Calculated properties

Compound  Method  Remark  Result
amorphous Sc0.6Zr0.4O1.24N0.31 on GaN  r2SCAN with hybrid band edges  a learned potential made the glass  barrier height for holes going from the semiconductor to the insulator 0.005 eV
a-ZrO₂ covered by largely disordered Tl₃Ni  r2SCAN with HSE06 band edges  a learned potential made the glass; doubtful  barrier height Φ_Bp 4.038 eV
osmium(10-10)/monolayer bismuth selenide junction  r2SCAN+rVV10 with HSE06 band edges  the sheet didn't stay whole; this method failed a lab check: a barrier's change between two contacts, against spectra  barrier height Φ_Bp 1.299 eV
a-HfSiO₄ covered by Ti₃In  r2SCAN with HSE06 band edges  a learned potential made the glass; doubtful  barrier height Φ_Bp 4.762 eV
a-HfO₂ covered by crystalline Mo₃VC₄  r2SCAN with HSE06 band edges  a learned potential made the glass; doubtful  barrier height Φ_Bp 3.647 eV
a-HfO₂ covered by largely disordered Mg₃Re, with 4.5 interfacial O atoms per nm²  r2SCAN with HSE06 band edges  a learned potential made the glass; doubtful  barrier height Φ_Bp 4.503 eV
crystalline HfN on amorphous HfSiO4 with 2 O/nm² between them  r2SCAN with HSE06 band edges  a learned potential made the glass; doubtful  barrier height Φ_Bp 4.481 eV
amorphous B0.9Al0.1O1.5 on 4H-SiC  r2SCAN with hybrid band edges  a learned potential made the glass  barrier height for holes going from the semiconductor to the insulator 3.531 eV